Formula	Symmetry	Case	Functional	Remark	Calculated energy gap [eV]
ordered Cs<sub>0.5</sub>Rb<sub>0.5</sub>BiS<sub>2</sub>	C2, no. 5	(100) surface plane, 11.8 Å thin film	hybrid DFT (HSE06)	-	2.7
MgYAl<sub>4</sub>	Immm, no. 71	(100) surface plane, 4.5 Å thin film	DFT (LDA)	-	0.0
ScAgSe<sub>2</sub>	P-3m1, no. 164	(10-10) surface plane, 10.0 Å thin film	hybrid DFT (HSE06)	-	1.7
Mg<sub>4</sub>NbPd<sub>5</sub>	P4/mmm, no. 123	(110) surface plane, 8.3 Å thin film	r²SCAN+rVV10	-	0.0
RhNi<sub>3</sub>Si<sub>2</sub>	Pmc2<sub>1</sub>, no. 26	(010) surface plane, 6.9 Å thin film	DFT (r2SCAN)	-	0.0
Tl2PtCl6	Fm-3m	(111) surface, 16.8 Å film	hybrid DFT (HSE06)	-	3.1
Sr<sub>3</sub>Ca<sub>3</sub>SnSi<sub>2</sub>	P-62c, no. 190	-	hybrid DFT (HSE06)	-	0.4
Mn<sub>2</sub>PtPd	Pmmm, no. 47	(110) surface plane, 4.4 Å thin film	DFT-PBEsol	not the ground state	0.0
K<sub>2</sub>CdGeSe<sub>4</sub>	I-42m, no. 121	(001) surface plane, 10.2 Å thin film	DFT-PBEsol	doubtful: the gap is so narrow that the bands may be crossed or inverted	0.1
hexagonal La2O2S	P-3m1	-	HSE06@PBE	-	4.3
pyrite-type SiN<sub>2</sub>	-	-	WC	-	5.3
Ca2LaAg2Ge2	R-3m	(11-20) surface, 11.4 Å film	DFT-PBEsol	-	0.0
Hf2TaS5Te	Cm	-	r²SCAN+D3(BJ)+SOC	-	0.0
MnAuO3	P21/m	-	hybrid DFT (HSE06)	not the ground state	2.0
Mg6Y6PdPtAg2Al2	P-6	-	DFT (r2SCAN)	-	0.0
La<sub>2</sub>OS<sub>2</sub>	Cmc2<sub>1</sub>, no. 36	-	HISS+SOC	-	3.5